h-boron nitride (P6$_3$/mmc, no. 194), C$_{N}$–Mg$_{B}$ pair, at the measured lattice, charge +1, spin 1/2, about Cs symmetry, nucleus: B with 2 N at 1.42 to 1.45 Å and 1 C at 1.49 Å, 2.93 Å from the atom with the most spin, mean of 2 alike by r²SCAN on HSE06 geometries (remark: in a test radical the isotropic part was over 25% off the all-electron value) → ¹¹B isotropic HFCC 13.9 MHz, dipolar hyperfine coupling T of ¹¹B (A∥ = a$_{iso}$ + 2T) -2.22 MHz